Formula  Symmetry  Method  Remark  E_f [eV/atom]
monoclinic ThAg2Na2S4  C2/m, #12  rev-vdW-DF2  doubtful: it includes the strain energy of another functional's geometry  -1.18
trigonal TlNaS  P3m1, #156  r2SCAN meta-GGA  -  -0.81
tetragonal Ru2LaGeAs  I4mm, #107  HSE06 hybrid DFT  -  -0.95
orthorhombic ordered PbS0.75Se0.25  Pmmn, #59  PET-OMat-S (machine-learned potential)  -  -0.48
monoclinic PdNi5B6  Cm, #8  HSE06 hybrid DFT  -  -0.07
rhombohedral ZnPdSr2  R3m, #160  r²SCAN+SOC  -  -0.48
Mg2AgSb  Fm-3m  DFT-LDA  -  -0.15
tetragonal Al4P2AsSb  I-4, #82  PBEsol+D3  doubtful: it includes the strain energy of another functional's geometry  -0.39
monoclinic Li4K4Te3Se  Pm, #6  optPBE-vdW  -  -1.16
monoclinic BiIn6SbTe4  C2/m, #12  DFT (PBEsol)  -  -0.19
tetragonal AlZn2RbS4  I-42m, #121  optB88-vdW  doubtful: it includes the strain energy of another functional's geometry  -1.07
rhombohedral Al2Ga2P3Sb  R3m, #160  PET-MAD-S 1.6 (machine-learned potential)  -  -0.45
rhombohedral Cu5Ir  R32, #155  r2SCAN meta-GGA  -  0.07
orthorhombic Pd6TiZr2Mg3  Immm, #71  PET-MAD-S 1.6 (machine-learned potential)  -  -0.66
orthorhombic MoSc3  Immm, #71  r²SCAN+SOC  -  0.17
monoclinic ordered GeS0.4Te0.6  Cm, #8  DFT (PBEsol)  -  -0.15
orthorhombic ordered Ga0.8In0.2N  Immm, #71  SevenNet-0 (machine-learned potential)  -  0.01
rhombohedral VAu3SSe3  R3m, #160  PET-OMAD-S+D3(BJ) (machine-learned potential)  -  -0.11
monoclinic PbHgCu2SSe3  Cm, #8  DFT-LDA  doubtful: it includes the strain energy of another functional's geometry  -0.21
tetragonal Zn2Pt2La  P4/mmm, #123  DFT (PBEsol)  -  -0.77
cubic SnPdAu  F-43m, #216  HSE06 hybrid DFT  -  -0.17
orthorhombic GaNi3Ba2  Pmm2, #25  r2SCAN meta-GGA  -  -0.04
Sr2RuTlO6  Fm-3m  DFT (PBEsol)  not the ground state  -1.67
orthorhombic MoTiGe  Pmmn, #59  r2SCAN meta-GGA  -  -0.46